Computed values

| formula | space group | case | method | remark | formation energy with Fermi level in mid gap [eV] |
|---|---|---|---|---|---|
| Bi<sub>2</sub>(SeO<sub>3</sub>)<sub>3</sub> | No. 14 | Va<sub>Bi</sub>, 4e site at (0.33, 0.13, 0.69), most favorable growth conditions for the defect | r2SCAN with HSE06 band edges | - | 1.12 |
| CuHg<sub>2</sub>AlTe<sub>4</sub> | No. 31 | La<sub>Hg</sub>, at the allowed chemical potentials that minimize its formation energy | r2SCAN+rVV10 with HSE06 band edges | - | 1.55 |
| BaMg<sub>5</sub>Bi<sub>4</sub> | No. 164 | C<sub>Bi</sub>, defect at 2d (1/3, 2/3, 0.4), optimal synthesis conditions for its formation | r2SCAN+rVV10 with HSE06 band edges | - | 2.04 |
| MgZn<sub>2</sub>N<sub>2</sub> | No. 164 | Li<sub>Mg</sub>, host decomposition products as atomic reservoirs | r2SCAN with HSE06 band edges | - | 0.48 |
| Sr<sub>2</sub>Bi<sub>2</sub>O<sub>2</sub>Se<sub>3</sub> | No. 12 | Ni<sub>Bi</sub>, at the allowed chemical potentials that minimize its formation energy | r2SCAN with HSE06 band edges | further charges may be stable | 0.78 |
| Zn2AlO2N | Cmc21 | Zn vacancy, in equilibrium with the phases into which the crystal would decompose | r2SCAN with HSE06 band edges | further charges may be stable | 4.30 |
| B8 MgTe | - | Li<sub>Mg</sub>, at the allowed chemical potentials that minimize its formation energy | r2SCAN+rVV10 with HSE06 band edges | - | 0.04 |
| OsSbSe | No. 14 | F<sub>Se</sub>, at the allowed chemical potentials that minimize its formation energy | r2SCAN with HSE06 band edges | - | 3.20 |